Q: What does TPSS give for tetragonal Ti$_{2}$Bi (space group I4/mmm)?
A: The density of states within about 0.2 eV of the Fermi energy is 1.198 states/eV per atom.

Task: estimate the B3LYP result for trigonal Be$_{3}$HgS$_{3}$Se (space group P3m1).
Answer: calculated minimum direct band gap 2.374 eV

Task: estimate the HSE06 result for orthorhombic Mo$_{2}$RuNi (space group Pmm2).
Answer: V/N 14 Å3/atom

Task: estimate the PBEsol result for tetragonal ZrTi$_{2}$Ru$_{3}$ (space group P4/mmm).
Answer: incompressibility 219 GPa

Task: estimate the PBEsol result for tetragonal In$_{3}$Ir$_{2}$Ag (space group P4/mmm) (in the unit cell of Cd$_{3}$Ir$_{2}$Ag).
Answer: density of states within about 0.2 eV of the Fermi energy 0.530 states/eV per atom

Q: What does r2SCAN give for InAlGa2Se6 (space group Cm) (remark: without LO-TO splitting)?
A: The highest optical phonon frequency at Γ is 306 1/cm.

Q: What does HSE06 give for trigonal KLaGeF$_{6}$ (space group P3)?
A: The softest optical mode frequency at q = 0 (negative if unstable) is 43.33 1/cm.

Task: estimate the r2SCAN result for CaLa2Ga3 (space group P4/mmm) (+1.2% uniaxial strain along [001]) (remark: without LO-TO splitting).
Answer: highest optical phonon frequency at Γ 179 1/cm

Q: What does PBEsol give for rhombohedral ordered K$_{0.8}$Li$_{0.2}$I (space group R$\bar{3}$m)?
A: The C$_{13}$ is 11.13 GPa, the C$_{33}$ is 22.59 GPa, the C$_{44}$ is 10.63 GPa, the VRH Poisson's ratio is 0.319, the polycrystalline longitudinal sound velocity is 2.512 km s⁻¹ and the v$_{t}$ (polycrystal) is 1.296 km s⁻¹.

Q: What does DD-PBE0 give for hexagonal ScHBrI (space group P6$_{3}$mc)?
A: The calculated VBM–CBM gap is 3.4 eV.

Task: estimate the PBEsol result for monoclinic RbNaZnS$_{2}$ (space group C2/c) (remark: without LO-TO splitting).
Answer: highest optical phonon frequency at Γ 326 1/cm

Task: estimate the PBEsol result for ScV2N2 (space group Immm).
Answer: ΔE$_{f}$ -1.4 eV per atom